Simulation summary

Compound	Symmetry	System	Method	Remark	Result
cleavage of Si2H6* into SiH3SiH2* + H* on a Mo3Si(110) slab terminated by Si and pre-covered by 3.0 CO per nm²	-	1.35 nm² cell	r2SCAN+rVV10//rev-vdW-DF2	the same calculation in rev-vdW-DF2 missed its lab check on clean surfaces' barriers; an adsorbate has partly split; the saddle has no imaginary mode on a rigid slab	activation barrier from the adsorbed reactant 0.02 eV; reverse activation barrier from the separately adsorbed products 0.49 eV
hexagonal AlTi2N	P63/mmc, hexagonal	migration of the In interstitial	r2SCAN	not checked against measurements	migration barrier (within the (001) plane) 0.93 eV; upper bound on the migration barrier (in all three dimensions) 12.26 eV; solution energy at the highest saddle (against bulk In) 3.45 eV
thermal ALD cycle Ti(C6H6)2 → purge → SiH2I2 → purge for Ti5Si3 on the Si/Ti-terminated (0001) surface of Ti5Si3	-	doses: 10 Pa for 2 s then 100 Pa for 10 s, with 5 s purges	a mean-field microkinetic model on rev-vdW-DF2 (worse than guessing on published processes)	this model missed its lab check; growth from the precursor alone may be false; the model has no sink for the precursor's carbon, so any that stays limits growth; no growth of Ti5Si3; that may be false, as this functional puts deposition too far uphill; the lack of growth may be false, as a ligand can't leave in the model	net Si growth per cycle (100 °C) 0.00 atoms/nm²; net Ti growth per cycle (100 °C) 0.00 atoms/nm²
monolayer of MoS2, then modified (S replaced by 2 O: 2.9 per nm²)	-	recoil ejection of SO from the surface, kick along the outward normal to the group SO as a whole, which has 2 S-O bonds to the surface and whose S lies 0.87 Å below the highest atom, 1.40 nm² cell at 0 K	r2SCAN	-	mean length of its S-O bonds to the surface (before the kick) 1.64 Å; S-O bond length within the group (before the kick) 1.43 Å; total Bader charge of the group (before the kick) 1.21 e; Bader charge of the kicked S (before the kick) 2.47 e; mean Bader charge of the O bonded to it (before the kick) -1.14 e
reaction Al(EtCp)(CH3)2* → Al(CH3)2* + (EtCp)* on Al-terminated Ni2Al3(10-11)	-	-	harmonic transition-state theory on rev-vdW-DF2	this method missed its lab check on barriers; an adsorbate's ring lies on the surface, and has nearly left its metal	log10 of the forward rate constant in s⁻¹ (200 °C) 10.3; log10 of the forward rate constant in s⁻¹ (300 °C) 10.5; log10 of the forward rate constant in s⁻¹ (400 °C) 10.7
interstitial O in amorphous Ga-Zn oxide (Ga:Zn = 5:1)	-	-	HSE06 (relaxed in HSE06)	a learned potential made the glass; not checked against measurements, and a related check on crystals missed	standard deviation over sites of the effective correlation energy U 0.42 eV
amorphous GeSe	-	reaction Ge-Ge + H2O → Ge-OH + H-Ge of one molecule with one Ge-Ge bond, at one 2.5 Å bond picked as typical, with the attacked Ge bonded to 2 Se and 2 Ge, and the leaving Ge to 2 Se and 2 Ge at angles of 92°, 99° and 144° to the bond	rev-vdW-DF2 on r2SCAN+rVV10 geometries	barely checked against measurements; a learned potential made the glass; probably about 0.2 eV too low, to judge by coupled cluster on molecules	transition-state energy (relative to the free gas and the empty glass) 1.64 eV; activation barrier (from the molecule's lowest state beside the bond) 2.16 eV
a free-standing (001) film of 6 cation layers cut from tetragonal (P42/nmc) ZrO2	-	indexed on a 3.6 × 3.6 × 5.2 Å cell, with 2 × (O added as a peroxide) on each face per 26 Å² cell	r2SCAN+rVV10	not checked against measurements; the bare film is only metastable	energy change from the bare film (per O added as a peroxide, taking up O2, negative if favorable) 0.295 eV; change in ionisation energy from the bare film (from the bulk band edge, mean of both faces) 0.22 eV
H-covered In0.5Ga0.5P(001)-2×2	-	reaction Zn(C2H5)2(g) + H* → ZnC2H5* + C2H6(g) (exchange with a surface group; the molecule's C atom bonds to the surface group's H atom, and the rest of the molecule stays on the surface) at a surface P atom, one H on each dimer, 1.28 nm² cell	HSE06-D3(BJ)//r2SCAN+rVV10	its k-points omit Γ, so the gap may be too wide; one random arrangement of the alloy	computed gap of the thin slab with its surface states (before the step) 2.24 eV; highest occupied level of the slab (before the step, relative to vacuum) -5.36 eV; lowest unoccupied level of the slab (before the step, relative to vacuum) -3.12 eV; computed gap of the thin slab with its surface states (at the transition state) 2.23 eV; computed gap of the thin slab with its surface states (after the step, with any gaseous product gone) 2.18 eV; highest occupied level of the slab (after the step, with any gaseous product gone, relative to vacuum) -5.09 eV
amorphous In-Ga-Zn-O (In:Ga:Zn = 2:3:1)	-	Ga atom (bonded to 4 O; 3.27 Å from the defect) at an O vacancy holding two H (charge 0; as two H on metals; the missing O was bonded to 1 In and 2 Ga; nearest metals In at 1.9 Å, Ga at 2.0 Å, Ga at 2.5 Å, Ga at 3.2 Å and Ga at 3.6 Å)	HSE06 on r2SCAN geometries	such values missed their lab check; a learned potential made the glass; includes a lasting rearrangement of the glass	quadrupole coupling C_Q of ⁷¹Ga 21.3 MHz
Cl-covered Ge(001)-2×1	-	reaction Si2H6(g) + Cl* → SiH3* + SiH3Cl(g) (exchange with a surface group; the two bonds swap partners) at a surface Ge atom, 2.56 nm² cell	rev-vdW-DF2//r2SCAN+rVV10	not checked against measurements	adsorption energy before reaction (negative if bound) -0.21 eV; reaction energy (from the separated reactants to the separated products) -0.71 eV; reaction energy (from the separated reactants to the adsorbed products, before desorption) -0.76 eV; desorption energy of the gaseous product 0.05 eV
amorphous indium-gallium oxide (3:1 In:Ga)	-	In atom (neighbours O at 2.00, 2.04, 2.10 and 2.14 Å; nearest metal Ga at 3.25 Å; 2.12 Å from the defect) at an O vacancy (charge +2; the missing O was bonded to 3 In and 1 Ga; nearest metals In at 2.1 Å, In at 2.2 Å, In at 2.6 Å, Ga at 2.6 Å and In at 3.6 Å)	LAK ΔSCF on r2SCAN geometries	not checked against measurements; a learned potential made the glass; without the cell's charged background, about 0.2 eV higher per unit of positive charge	core-level In 3d binding-energy shift (relative to its element's mean in the defect-free film) 0.43 eV
gaseous WO2(OtBu)2	-	name: bis(tert-butoxo)dioxotungsten	binary-encounter-Bethe (BEB) theory on Hartree-Fock orbitals with an ωB97M-V threshold	not checked against measurements	total electron-impact ionization cross section at 100 eV 28.1 Å²; total electron-impact ionization cross section at 200 eV 23.3 Å²; total electron-impact ionization cross section at 500 eV 14.1 Å²; total electron-impact ionization cross section at 1000 eV 8.69 Å²
β-gallium sesquioxide	C2/m, monoclinic	vacancy-Ca pair (V_O–Ca_Ga), on the Ga site with 4 O neighbours at a mean 1.84 Å and the O site with 3 Ga neighbours at a mean 1.91 Å, net spin 2 μB at charge +3 and 1 μB at charge +2	HSE06	the carrier changes its orbital on the way; the host also self-traps holes; from an extrapolated curve; such barriers missed their lab check, and real ones can be far lower	Marcus capture barrier (hole capture at charge +2) 0.17 eV
adsorbate-free β-Si3N4(10-10)	-	surface Si atom (bonded to 3 N, and to S of the adsorbate; 0.3 Å above the adsorbate-free surface's top heavy atom) beside intact adsorbed EtSH, coverage 0.76 per nm²	r2SCAN on r2SCAN+rVV10 geometries	-	Bader charge of Si (ground state) 3.00 e; Bader charge of Si (with the core hole, counting its charge) 2.77 e
the reaction Co(CH2CHCH2)(CO)3* → Co(CO)3* + CH2CHCH2* on Co(0001)	-	-	harmonic transition-state theory on optB88-vdW//rev-vdW-DF2	the same calculation in rev-vdW-DF2 missed its lab check on barriers; a ligand is bound by another atom than usual; it probably has a faster way to split	log10 of the forward rate constant in s⁻¹ (200 °C) 11.0; log10 of the forward rate constant in s⁻¹ (300 °C) 11.4; log10 of the forward rate constant in s⁻¹ (400 °C) 11.7; log10 of the backward rate constant in s⁻¹ (300 °C, per site at unit coverages) 6.7
SiH3N(CH3)2* → N(CH3)2* + SiH3* on Co-precovered, Si-terminated CoSi2(111) (5.4 Co/nm²)	-	1.12 nm² cell	harmonic transition-state theory on optB88-vdW//rev-vdW-DF2	the same calculation in rev-vdW-DF2 missed its lab check on clean surfaces' barriers; an adsorbed state may be short-lived; it may split as it lands; may be too fast, as any rise to the separated fragments isn't counted	log10 of the forward rate constant in s⁻¹ (200 °C) -0.5; log10 of the forward rate constant in s⁻¹ (300 °C) 2.0; log10 of the forward rate constant in s⁻¹ (400 °C) 3.8
amorphous In-Ga-Zn oxide (In:Ga:Zn = 3:1:1)	-	O atom (bonded to 3 In and 1 Zn; 2.37 Å from the defect) at an O vacancy with one H 3.4 Å away (charge -1; as H on metal; the missing O was bonded to 2 In, 1 Ga and 1 Zn; the metals nearest to the vacant site are In at 1.9 Å, In at 1.9 Å, In at 2.5 Å, Zn at 2.5 Å and Ga at 3.3 Å)	r2SCAN	such values missed their lab check; a learned potential made the glass; metals trap two of the electrons, and in HSE06 such forms are almost never as stable as charge +1	quadrupole coupling C_Q of ¹⁷O 2.45 MHz; field-gradient asymmetry η 0.21
zinc-blende InP	F-43m	Mg on In's site next to P on In's site, in its lowest form at each charge	r2SCAN	one charge would lose its carrier to a band	transition level above valence band (0/-1) 1.05 eV; pressure coefficient of the transition level's height above the valence band (0/-1) -5 meV/GPa; pressure coefficient of the transition level's depth below the conduction band (0/-1) 91 meV/GPa
gaseous S(NH2)2	-	name: diamidosulfur	binary-encounter-Bethe (BEB) theory on Hartree-Fock orbitals with an ωB97M-V threshold	this method missed its lab check	peak total electron-impact ionization cross section 8.62 Å²
the gas-phase protolysis HfHI3 + H2 → HfH2I2 + HI	-	-	collision-limit rate theory on ωB97M-V//ωB97X-D3(BJ)	this method missed its lab check on rates; no saddle was found, and the real rate may be far lower	log10 of an upper bound on the reaction probability per collision (100 °C, high-pressure limit) -23.9; log10 of an upper bound on the reaction probability per collision (200 °C, high-pressure limit) -18.5; log10 of an upper bound on the reaction probability per collision (300 °C, high-pressure limit) -15.0; log10 of an upper bound on the reaction probability per collision (400 °C, high-pressure limit) -12.6
N vacancy near the interface of a SiO2 layer on the polar faces of GaN	-	5.9 Å into the GaN from interface 2, the N face, (000-1), of GaN against SiO2	TASK	one site in one model; a metastable level in HSE06; an unsure charge correction; the same calculation in HSE06 missed its lab check	transition level above valence band of GaN (+3/+2) 0.33 eV
reaction ZrBr4* + Si* → ZrBr3* + SiBr* on Si-terminated ZrSi2(021) (axes c < a < b)	-	-	RPBE//rev-vdW-DF2	this method puts whole depositions too far uphill	reaction energy (each species adsorbed separately) -0.54 eV
clean Ru(0001)	-	C atom (bonded to O and 3 C; one of 4 alike) of intact adsorbed Hf(OtBu)4, coverage 0.63 per nm²	r2SCAN ΔSCF on r2SCAN+rVV10 geometries	not checked against measurements	core-level C 1s binding-energy shift (relative to C bonded to O and 3 C in gaseous Hf(OtBu)4, after adding the adsorbate-free surface's work function) -0.21 eV; initial-state part of the C 1s shift (relative to C bonded to O and 3 C in gaseous Hf(OtBu)4, after adding the adsorbate-free surface's work function) 1.71 eV; final-state (screening) part of the C 1s shift (relative to C bonded to O and 3 C in gaseous Hf(OtBu)4, after adding the adsorbate-free surface's work function) -1.92 eV
P-site-doped AlP (F-43m) with 3.8×10²⁰ C atoms per cm³ (1.56% of that sublattice)	-	periodic array of neutral dopants, at the undoped r2SCAN lattice, no spin-orbit coupling	r2SCAN	not checked against measurements	dopant scattering potential for holes (rms matrix element times cell volume, between states 0.50 Å⁻¹ apart and 0.12 eV from the band edge) 11 eV Å³
OH-terminated α-cristobalite SiO2(101) with 4.9 single Si-OH groups per nm²	-	band of the antisymmetric deformation of CH3 bonded to Si (6 modes per cell) at the reacting site before the step O-SiMe3* + AlCl3 → O-AlCl2* + SiMe3Cl (earlier: SiMe3(NMe2) binds at O-H and loses NMe2 as HNMe2), 1.6 nm² cell	rev-vdW-DF2	such values missed their lab check in r2SCAN+rVV10	harmonic wavenumber (intensity-weighted mean) 1414 cm-1
zinc blende carborundum	-	H-B pair (H_i–B_C), 3C polytype, charge +1, spin 1/2, about C2v symmetry, nucleus: Si with 3 C at 1.87 to 1.88 Å and 1 B at 2.01 Å, 2.01 Å from the atom with the most spin, mean of 2 alike	PBEsol on HSE06 geometries	probably depends on the cell's size	net spin on the atom (in its Voronoi cell) 0.033 electrons
amorphous In-Ga-Zn-O (In:Ga:Zn = 1:1:2)	-	Ga atom (bonded to 4 O at 1.82 to 1.88 Å), defect-free, quenched sample 8	LAK on r2SCAN geometries	such values missed their lab check; a learned potential made the glass	quadrupole coupling C_Q of ⁷¹Ga -17.2 MHz
gas-phase protolysis MoHCp(CO)3 + N2H4 → Mo(NH2NH)Cp(CO)3 + H2	-	-	transition-state theory with Eckart tunneling on PBE0-D3(BJ)//ωB97X-D3(BJ)	the same calculation in ωB97M-V missed its lab check on rates; part of the path wasn't followed, so the barrier may be higher	log10 of the rate constant in cm³ molecule⁻¹ s⁻¹ (100 °C, high-pressure limit) -47.2; log10 of the rate constant in cm³ molecule⁻¹ s⁻¹ (200 °C, high-pressure limit) -40.2; log10 of the rate constant in cm³ molecule⁻¹ s⁻¹ (300 °C, high-pressure limit) -35.6; log10 of the rate constant in cm³ molecule⁻¹ s⁻¹ (400 °C, high-pressure limit) -32.3
amorphous In2O3	-	O atom (bonded to 3 In; 2.55 Å from the defect) at interstitial H (charge -1; as H on metal; nearest metals In at 1.9 Å, In at 2.0 Å, In at 2.9 Å, In at 3.3 Å and In at 3.4 Å)	HSE06 on r2SCAN geometries	such values missed their lab check; a learned potential made the glass; the structure isn't a minimum in HSE06; usually not the lowest form at this charge	quadrupole coupling C_Q of ¹⁷O 4.73 MHz
aluminium nitride	-	Si-Ga pair (Si_Al–Ga_Al), charge -1	r2SCAN	such values missed their lab check	initial-state N 1s binding-energy shift from the perfect crystal (one atom 5.7 Å from the defect's centre) -0.99 eV; initial-state N 1s binding-energy shift from the perfect crystal (mean over 2 atoms 6.3 Å from the defect's centre) -0.91 eV
bare TiO2(110) in the rutile structure	-	ordered monolayer of the thiol C11H24OS (R-SH → RS* + H*, R = 11-hydroxyundecyl, H* on a surface anion), 3.49 molecules per nm², 2 per cell	BEEF-vdW on rev-vdW-DF2 geometries	this kind of calculation missed its lab check; sensitive to the slab's thickness; such changes were mostly too negative; protons moved, so the layer isn't quite the equation's product	change in work function on coating (the step in the vacuum level, with no band bending) -1.29 eV